Computed values

Task: estimate the r2SCAN+SOC result for Cd substituting for Sn in PtPd9Sn2 (space group P4/mmm) (1 in 4).
Answer: DOS within ~0.4 eV of EF 0.854 states/eV per atom

Q: What does HSE06 give for TiTaRu6 (space group P4/mmm)?
A: The DOS within ~0.4 eV of EF is 0.824 states/eV per atom.

Task: estimate the HSEsol result for Bi substituting for Sb in BaSbAs2 (space group C2/m) (1 in 8).
Answer: DOS within ~0.4 eV of EF 0.062 states/eV per atom

Q: What does optPBE-vdW give for monoclinic RbCd₄P₂Bi (space group C2/m)?
A: The DOS within ~0.4 eV of EF is 0.133 states/eV per atom.